DFT results

formula & system & functional & remark & quadrupole coupling C_Q of ⁶⁷Zn [MHz] \\
\hline
low-density a-InGaZnO$_4$ (ρ = 4.75 g/cm³) & Zn atom (bonded to 5 O; to 4 O without the defect; 2.60 Å from the defect) at interstitial H (charge -1; as a hydroxyl; nearest metals Zn at 2.6 Å, Zn at 2.6 Å, In at 2.7 Å, Ga at 2.8 Å and Ga at 3.1 Å) & HSE06 on r2SCAN geometries & such values missed their lab check; a learned potential made the glass; metals trap two of the electrons, and in HSE06 such forms are almost never as stable as charge +1 & 21.7 \\